[GW (G0W0 from HSE06)] TeSeO6 (R-3), -1.2% uniaxial strain along [0001]: computed minimum direct band gap = 3.464 eV
[HSE06 hybrid DFT] CaCd5P4 (P-3m1): computed minimum direct band gap = 0.996 eV
[HSE06 hybrid DFT] Cd3ZnS3Te (Pm), -1% biaxial strain in the (010) plane: computed minimum direct band gap = 1.805 eV, strain energy = 1.401 meV/atom, average in-plane normal stress (+ tensile, − compressive) = -0.848 GPa
[HSE06 hybrid DFT] LiZrRuP (F-43m): computed minimum direct band gap = 2.528 eV